DFT results

α-cristobalite SiO2(101) with 4.9 single silanols per nm², C atom (bonded to 2 H, O and C; one of 5 alike) of intact adsorbed Ta(OEt)5, coverage 0.61 per nm² by HSE06 ΔSCF on r²SCAN+rVV10 geometries (remark: not checked against measurements) → core-level C 1s binding-energy shift (relative to C bonded to 2 H, O and C in gaseous Ta(OEt)5) -0.28 eV